Formula, Symmetry, Theory, DOS within ~0.4 eV of E_F [states/eV per atom]
La2SbTe, No. 67, r2SCAN+SOC, 0.494